Formula	Symmetry	Method	Result
C10H8Br2CuN2	C2/c	r2SCAN+rVV10	net magnetization 0.045 T
Ti4Ir2N	Fd-3m	r²SCAN	net magnetization 0.027 T; DOS spin polarization at EF 19 %
Tl9GdTe6	I4/m	r2SCAN+rVV10	net magnetization 0.16 T
Nb3O8	Pmma	r²SCAN	net magnetization 0.079 T; DOS spin polarization at EF -92 %